First-principles data

Task: estimate the PBEsol on HSE06 geometries result for W incorporated on the Hf sublattice neighboring La incorporated on the Hf sublattice (W_Hf–La_Hf) in monoclinic HfO₂ (space group P2₁/c) (charge -1, spin 1, about C1 symmetry, nucleus: Hf with 7 O at 1.98 to 2.35 Å, 3.46 Å from the atom with the most spin) (remark: hardly checked against measurements for such a metal; the isotropic part lacks core polarization).
Answer: Hf-177 isotropic HFCC 5.31 MHz and axial part (A∥ − A_iso)/2 of the ¹⁷⁷Hf hyperfine tensor 0.54 MHz